{"compound": "La₂Y₃Pt₂", "space_group": "#2", "method": "DFT-PBEsol", "density of states N(E) averaged over approximately E_F ± 0.4 eV [states/eV per atom]": 1.125}
{"compound": "Ca₂Pd₃Au", "space_group": "#166", "system": "neutral H interstitial (Hᵢ), 24-site supercell, all Δμ = 0 relative to the elemental phases", "method": "vdW-DF2", "remark": "doubtful: it includes the strain energy of another functional's geometry", "formation energy [eV]": 0.6}
{"compound": "Cd₅S₂Te₃(100) slab", "space_group": "#44", "system": "8.8 Å slab", "method": "r2SCAN+SOC", "remark": "doubtful: it includes the strain energy of another functional's geometry", "surface formation energy [J/m^2]": 0.3}
{"compound": "Ti₃FeRu₅Si₃", "space_group": "#44", "method": "r2SCAN+rVV10", "remark": "doubtful: the gap is so narrow that the bands may be inverted", "conduction-band effective mass [m_e]": 0.44}
{"compound": "Pd4PtNiGe3", "space_group": "P1", "system": "neutral Ge vacancy (site 1 of 3), 27-atom cell", "method": "N12", "density of states N(E) averaged over approximately E_F ± 0.4 eV [states/eV per atom]": 0.399}
{"compound": "SnGe₁₃", "space_group": "#1", "system": "Sb-for-Ge substitution (Sb_Ge) (site 12 of 13), 1/26 substitution", "method": "DFT-r2SCAN", "a-axis lattice constant [Å]": 4.111, "unit cell dimension b [Å]": 9.150, "c lattice constant [Å]": 10.02, "average distance from the impurity site to the 4 nearest atoms [Å]": 2.661, "change in cell volume per atom [%]": 2.759}
{"compound": "Sr3ZrAl2O9", "space_group": "P-3m1", "system": "Zn substituting for Al, 1 in 4", "method": "DFT-r2SCAN", "a-axis lattice constant [Å]": 5.540, "c lattice constant [Å]": 6.880, "average distance from the impurity site to the 6 nearest atoms [Å]": 1.991, "change in cell volume per atom [%]": 1.788}
{"compound": "Nb₄VN₅", "space_group": "#187", "system": "H-for-N substitution (H_N) (site 2 of 3), 1/20 substitution", "method": "r2SCAN-L", "density of states N(E) averaged over approximately E_F ± 0.4 eV [states/eV per atom]": 0.253}
{"compound": "Hf₂NbAg(110) slab", "space_group": "#123", "system": "4.8 Å slab", "method": "DFT-HSE06", "remark": "doubtful: it includes the strain energy of another functional's geometry", "surface formation energy [J/m^2]": 1.9}
{"compound": "In₄GaBAs₆", "space_group": "#1", "system": "Ge-for-B substitution (Ge_B), 1/4 substitution", "method": "PET-OMat-S (machine-learned potential)", "substitutional energy [eV]": -1.9}
{"compound": "Ta₄Rh₅(100) slab", "space_group": "#139", "system": "4.2 Å slab", "method": "DFT-r2SCAN", "avg. NN distance r_NN [Å]": 2.518, "slab thickness between the outermost nuclei [Å]": 3.083, "minimum nearest-neighbour distance [Å]": 2.464}
{"compound": "B2 RuAl", "space_group": "Pm-3m", "method": "DFT-HSE06", "density of states N(E) averaged over approximately E_F ± 0.4 eV [states/eV per atom]": 0.622}
{"compound": "V2MoAu", "system": "(100) film, about 9 Å thick (on the ordered crystal's own axes), with Pt for the outermost Au", "method": "DFT-r2SCAN", "remark": "doubtful", "density of states N(E) averaged over approximately E_F ± 0.2 eV [states/eV per atom]": 0.830, "spin polarization ratio near the Fermi energy [%]": 8.25, "maximum site-projected spin moment [μB]": 2.299}
{"compound": "Sb₄Te₃", "space_group": "#12", "system": "Mn-for-Sb substitution (Mn_Sb) (site 4 of 4), 1/24 substitution", "method": "PBEsol+DMFT", "highest long-lived on-site d-electron moment in the paramagnetic (PM) phase [μB]": 4.746, "highest instantaneous on-site magnetic moment of the d electrons [μB]": 4.775}
{"compound": "Ti₃AuC", "space_group": "#221", "system": "neutral vacancy on the C sublattice (V_C), supercell of 40 atoms", "method": "r2SCAN+SOC", "density of states N(E) averaged over approximately E_F ± 0.4 eV [states/eV per atom]": 0.689}
{"compound": "Sr₄PbSe₅(100) slab", "space_group": "#87", "system": "19.6 Å slab", "method": "BEEF-vdW", "VBM depth below vacuum [eV]": 4.6}
{"compound": "SrAg₂GaSn", "space_group": "#107", "system": "Cu-for-Ag substitution (Cu_Ag), 1/10 substitution", "method": "SevenNet-0 (machine-learned potential)", "substitutional energy [eV]": 0.1}
{"compound": "Nb₂V₅Mo₅", "space_group": "#12", "method": "DFT-r2SCAN", "density of states N(E) averaged over approximately E_F ± 0.4 eV [states/eV per atom]": 0.889}
{"compound": "Sc3AlO6", "space_group": "Cmc21", "method": "MACE-MPA-0 (machine-learned potential)", "incompressibility [GPa]": 153}
{"compound": "Ba3Ru2O7", "space_group": "I4/mmm", "system": "Cl substituting for O (site 2 of 3), 14.3% Cl", "method": "DFT-PBEsol", "density of states N(E) averaged over approximately E_F ± 0.4 eV [states/eV per atom]": 0.625, "spin polarization ratio near the Fermi energy [%]": -4.45, "cell spin magnetic moment [μB]": 1.225, "maximum site-projected spin moment [μB]": 0.480}
{"compound": "hexagonal YGaO3", "space_group": "P63cm", "system": "Cd substituting for Y (site 1 of 2), 1 in 6", "method": "DFT-PBEsol", "cell spin magnetic moment [μB]": 1, "maximum site-projected spin moment [μB]": 0.115}
{"compound": "HfIrRhSn", "space_group": "#119", "system": "Ta-for-Hf substitution (Ta_Hf), 1/8 substitution", "method": "mBEEF", "density of states N(E) averaged over approximately E_F ± 0.4 eV [states/eV per atom]": 0.475}
{"compound": "Rb2CN2", "space_group": "C2/m", "system": "B substituting for C, 1 in 7", "method": "DFT-r2SCAN", "cell spin magnetic moment [μB]": 1, "maximum site-projected spin moment [μB]": 0.280}
{"compound": "HfTa₅N₆", "space_group": "#164", "method": "r2SCAN+SOC", "density of states N(E) averaged over approximately E_F ± 0.4 eV [states/eV per atom]": 0.295}